First-principles data

- Ge(111), with one H on each top Ge atom, etch step (*Ge)GeH2Cl → *GeH + GeHCl(g) (GeHCl leaving), 1.25 nm² cell: r²SCAN+rVV10 zero-point vibrational energy correction to the reaction energy, products at infinite separation -0.09 eV